Computed values

InK5O2S (P4/mmm) was studied in hybrid DFT (HSE06) (remark: without LO-TO splitting), where its highest zone-center phonon frequency equals 406 cm⁻¹.

Within DFT (LDA), SnInCu (P42/mmc) is found to have a formation energy of 0.02 eV per atom.

Al3Ga2N5 (R3m) was studied in r2SCAN+D3(BJ)-ATM, where its mean electronic relative permittivity equals 4.683, its long-wavelength refractive index (mean over directions) equals 2.164 and its birefringence (extraordinary less ordinary index) equals -0.003.

MgZn2Sb2 (P-3m1) was studied in hybrid DFT (HSE06), where its formation energy equals -0.22 eV per atom.

Within hybrid DFT (HSE06), AuAgBa2AsP (Cm) (remark: doubtful) is found to have a theoretical band gap of 0.22 eV.

W4Ta (R-3m) (+2% biaxial strain in the (11-20) plane, other dimensions held) was studied in DFT (r2SCAN), where its lowest optical phonon at the zone centre (negative if imaginary) equals 154.2 cm⁻¹.

V2N (Pnnm) was studied in PET-OMat-S (machine-learned potential), where its lowest optical phonon at the zone centre (negative if imaginary) equals 187.8 cm⁻¹.

Within DFT (PBEsol), VHfN2 (I41/amd) (remark: not the ground state) is found to have a lowest optical phonon at the zone centre (negative if imaginary) of -71.95 cm⁻¹.

In4GeP2S (I-42m) was studied in DFT (PBEsol), where its volume equals 26.4 Å³ per atom.

GaY4Si3 (Cm) was studied in DFT (PBEsol), where its formation energy equals -0.88 eV per atom.

NbZrCN (Pmma) was studied in DFT (PBEsol), where its lowest optical phonon at the zone centre (negative if imaginary) equals 173.2 cm⁻¹, its electron-phonon coupling constant λ equals 0.297 and its electrons' mean free path at 300 K equals 11.01 nm.

FeMnNb4Ta4 (Cmmm) (+1.6% uniaxial strain along [010]) was studied in hybrid DFT (HSE06) (remark: doubtful), where its energy relative to the unstrained cell equals 3.163 meV/atom.

Within evGW@r2SCAN, InK2H5 (P4/mmm) is found to have a theoretical smallest direct gap of 4.281 eV.

PdFe2 (Fd-3m) was studied in hybrid DFT (HSE06) (remark: doubtful; without LO-TO splitting), where its highest zone-center phonon frequency equals 424 cm⁻¹.

Within DFT (LDA), Al5BN6 (P31m) (+2% uniaxial strain along [0001]) is found to have a theoretical band gap of 4.58 eV.

RuHf2 (P-3m1) was studied in PBEsol+SOC, where its density of states within about 0.2 eV of the Fermi level equals 1.199 states/eV per atom.

Within DFT (PBEsol), CrHf2N3 (Immm) is found to have a lowest optical phonon at the zone centre (negative if imaginary) of 135.7 cm⁻¹.

BaSr3S4 (P4/mmm) was studied in rSCAN (remark: doubtful), where its mean electron effective mass equals 0.44 electron masses.

Within hybrid DFT (HSE06), BiRb2SbO4 (C2) is found to have a theoretical smallest direct gap of 3.010 eV.

Sn2CdO5 (Cmcm) was studied in DFT (r2SCAN), where its formation energy equals -1.64 eV per atom.

CdZn3Sr2O6 (C2) was studied in evGW0@r2SCAN, where its theoretical smallest direct gap equals 2.618 eV.

Within PET-MAD-S 1.6 (machine-learned potential), SrNa2AsF (P4/mmm) is found to have a lowest optical phonon at the zone centre (negative if imaginary) of 62.25 cm⁻¹.

Ga2Al2PAsSb2 (Amm2) was studied in DFT (LDA), where its volume equals 24.5 Å³ per atom.

InP (I4/m) was studied in TM, where its density of states within about 0.2 eV of the Fermi level equals 0.412 states/eV per atom.

Within hybrid DFT (HSE06), CuV2Si (P4/mmm) (on the lattice of V2CuAl) is found to have a density of states within about 0.2 eV of the Fermi level of 0.301 states/eV per atom.

Within DFT (r2SCAN), CsNa2SbSeS3 (Cm) is found to have a static dielectric constant of 6.9.

Within DFT (PBEsol), ZnPtY2 (P4/mmm) is found to have a volume of 21.2 Å³ per atom.

PbBa2F6 (Immm) (+0.8% biaxial strain in the (010) plane) was studied in DFT (PBEsol), where its volume equals 18.7 Å³ per atom.

AgZrHf (P4/nmm) was studied in DFT (r2SCAN), where its density of states within about 0.2 eV of the Fermi level equals 0.891 states/eV per atom.

Sr4Te3 (R-3m) was studied in DFT (r2SCAN), where its lattice constant a equals 4.674 Å, its lattice constant c equals 46.04 Å, its density equals 4.194 g/cm³, its mean distance to the nearest neighbour equals 3.333 Å, its shortest distance from Te to its first shell of neighbours equals 3.328 Å and its longest distance from Te to its first shell of neighbours equals 3.345 Å.

Within DFT (r2SCAN), CuRu2 (I4/mmm) is found to have a resistivity from phonons at 300 K (in the basal plane) of 6.040 μΩ cm, a resistivity from phonons at 300 K (along c) of 11.59 μΩ cm, an electron-phonon coupling constant λ of 0.295 and an electrons' mean free path at 300 K of 10.72 nm.

Zn2LiNaK2Se4 (C222) was studied in DFT (r2SCAN), where its volume equals 24.5 Å³ per atom.